DFT results

H-saturated Si(100)-2×1 (two H per dimer, one on each Si), band of the Si-H stretch of SiH bonded to three Si (2 modes per cell) at the reacting site before the step Si-H* + MoO2Cl2 → Si-MoO2Cl* + HCl, lateral cell size 1.2 nm² / GGA-PBEsol (remark: not checked against measurements; rough, from few k-points) / infrared intensity (per cell, summed over both in-plane directions) 38 km/mol